formula; space group; case; measured; theory; remark; result
NaLa4CoO8; Cmmm; -; -; r2SCAN; -; net magnetic moment 0.0 μB/atom
CuCaP; P-62m; -; -; PET-OMAD-S+D3(BJ) (machine-learned potential); without LO-TO splitting; highest zone-center phonon frequency 358 cm-1
VCl2; C2/m; -2% biaxial strain in the (001) plane; -; PBE+D3(BJ); -; "largest spin moment on one atom 2.435 μB; energy relative to the unstrained cell 4.456 meV/atom; mean in-plane stress, positive in tension -1.646 GPa"
Na2TlIn; #216; -; -; PBE; -; formation energy -0.1 eV/atom
MgCu2; Fd-3m; at 5 GPa; MgCu2 (Fd-3m) at ambient pressure: melting point 800 °C (cooling curves); PBEsol; -; "density of states within about 0.2 eV of the Fermi level 0.408 states/eV per atom; melting point 1303 K"
InScN2; C2/m; -; -; PBEsol; -; mean distance from the In site to its 6 nearest neighbours 2.308 Å
WMoN2; #156; -; -; r2SCAN; -; volume 10 Å³/atom
LiCo6N4; #187; -; -; PBEsol; doubtful; formation energy 0.0 eV/atom